Calculated properties

Ge, substitutional gold impurity, at the measured lattice, charge 0, spin 1/2, about Cs symmetry, nucleus: Ge with 4 Ge at 2.44 to 2.45 Å, 4.0 Å from the atom with the most spin, mean of 2 alike by DD-PBE0 on HSE06 geometries (remark: sensitive to the k-mesh; the isotropic part lacks core polarization) → ⁷³Ge Fermi contact hyperfine interaction -3.69 MHz, ⁷³Ge axial hyperfine parameter b (defined by A∥ = a + 2b) -0.93 MHz
rutile GeO2 (space group P42/mnm), Ru on Ge's site, charge +1, spin 3/2, about D2h symmetry, nucleus: Ge with 6 O at 1.85 to 1.91 Å, 2.93 Å from the atom with the most spin, mean of 2 alike by hybrid DFT (HSE06) (remark: the isotropic part lacks core polarization) → ⁷³Ge Fermi contact hyperfine interaction -7.19 MHz, ⁷³Ge axial hyperfine parameter b (defined by A∥ = a + 2b) -0.40 MHz